Simulation summary

[r2SCAN] Ca8LaPd6 [No. 148]: absorption cross section per unit volume of a small sphere in water from 400 to 700 nm = 33 μm²/μm³, absorption cross section per unit volume of a small sphere in water from 700 to 1350 nm = 7.0 μm²/μm³
[r2SCAN] CaCuAlSi2 [No. 119]: mean interband ε″ (800–2500 nm) = 13
[r2SCAN] NiPd2Pt2 [No. 139]: Pd quadrupolar coupling magnitude = 15.8 MHz, highest nuclear quadrupole resonance frequency of palladium = 4.75 MHz
[r2SCAN] Sc6AgAl3 [P21/m]: density of states at the Fermi level = 0.63 per eV per atom
[r2SCAN] Cu11P3 [No. 38]: L* = 79, a* coordinate in CIELAB color space = -1, CIE b* = 1, C* (CIELAB color) = 2
[HSE06] NdScNpO6 [P-31c] (remark: 4f levels left out): computed minimum vertical gap between the valence and conduction bands = 3.95 eV
[r²SCAN+rVV10] Rb4CaU3S12 [No. 229]: principal component of the electric field gradient at the rubidium site = 0.47 ×10²¹ V/m², Rb-site field-gradient asymmetry parameter = 0.00, Rb quadrupolar coupling magnitude = 1.52 MHz, highest nuclear quadrupole resonance frequency of rubidium = 0.760 MHz, principal component of the electric field gradient at the calcium site = 0.00 ×10²¹ V/m²
[r2SCAN] MoMn2 [P63/mmc]: formation energy per atom = 0.10 eV atom⁻¹
[r2SCAN] HfZr3Ti [Cmcm]: computed bandgap = 0.00 eV
[r2SCAN] Ti2Ta2Ir [No. 139]: principal component of the electric field gradient at the titanium site = 0.07 ×10²¹ V/m², Ti-site field-gradient asymmetry parameter = 0.00, Ti quadrupolar coupling magnitude = 0.410 MHz, highest nuclear quadrupole resonance frequency of titanium = 0.088 MHz, principal component of the electric field gradient at the tantalum site = 15.4 ×10²¹ V/m², Ta-site field-gradient asymmetry parameter = 0.00
[r2SCAN] Hf2NiB2 [Cmmm]: net magnetic moment μ = 0.00 Bohr magnetons per atom
[r2SCAN] Cs2SbF5 [No. 63]: energy above the convex hull = 0.0 meV/atom, crystal binding energy relative to isolated atoms = 3.88 eV atom⁻¹, density ρ = 4.70 g/cm^3, ΔHf (incl. SOC) = -2.833 eV atom⁻¹
[r²SCAN+SOC] C9H12N2O5 [No. 4]: energy separation of the spin-split valence bands = 1 meV, conduction-electron spin splitting = 0.00 meV
[r2SCAN] Sr2Pd5In4 [No. 69]: formation energy per atom = -0.65 eV atom⁻¹
[r²SCAN+U] NaV3O7 [No. 5]: mh* along b = 2.0 m_e, hole effective mass at 3° from [101] = 2.5 m_e, hole effective mass at 20° from [10−1] = 6.5 m_e
[r2SCAN] Au4ZnGa [No. 36]: absorption cross section per unit volume of a small sphere in water from 400 to 700 nm = 15 μm²/μm³, absorption cross section per unit volume of a small sphere in water from 700 to 1350 nm = 2.6 μm²/μm³
[r²SCAN+U+rVV10 shifted to the HSE06 gap] Tl2VBr2Cl4 [No. 12]: n(0) = 2.29, high-frequency dielectric constant ε∞ = 5.26, refractive index at 589 nm = 2.74, birefringence in the long-wavelength limit = 0.067, 589 nm birefringence = 0.344, direct absorption onset at α = 1 μm⁻¹ = 1.78 eV
[r2SCAN] Li3Rh2PuS6 [No. 12]: electron effective mass along an axis tilted 14 degrees from [101] = 0.92 m_e, electron effective mass along [010] = 2.1 m_e, electron effective mass along an axis tilted 17 degrees from [10−1] = 2.4 m_e
[r2SCAN] Y7AgS5 [No. 63]: dNN(Y–S) = 2.71 angstrom, dNN(Ag–Y) = 3.00 angstrom
[r²SCAN+rVV10] Cu2HgSiTe3Se [Cm]: CBM effective mass = 0.15 m_e
[r2SCAN] ErCoH6 [No. 166]: CBM effective mass = 0.67 m_e
[r²SCAN+rVV10] RbYAuTe3 [No. 63]: density of states at the Fermi level = 0.47 per eV per atom
[HSE06] KZnVCl6 [No. 15]: computed minimum vertical gap between the valence and conduction bands = 3.02 eV
[r2SCAN] Ag3AuZn [No. 12]: stiffness matrix element C44 = 44.0 GPa, stiffness matrix element C55 = 17.3 GPa, stiffness matrix element C66 = 47.6 GPa, stiffness matrix element C15 = 8.0 GPa, stiffness matrix element C25 = -3.9 GPa, stiffness matrix element C35 = -5.4 GPa